Computed values

- K2S3 in Cmc21, (100) surface, 3.6 Å film: PBEsol specific surface energy 0.31 J/m^2
- FeCo8 in C2/m: r2SCAN net magnetization 1.94 Bohr magnetons per atom
- Pd13Sn2 in P-1, V_Sn^{0} center, palladium-rich, 30 atoms/cell: HSE06 (remark: doubtful: it includes the strain energy of another functional's geometry) E_form 1.41 eV
- Mg4AlSn in P4/mmm, (101) face, 3.9 Å slab: PET-MAD-S 1.6 (machine-learned potential) specific surface energy 0.58 J/m^2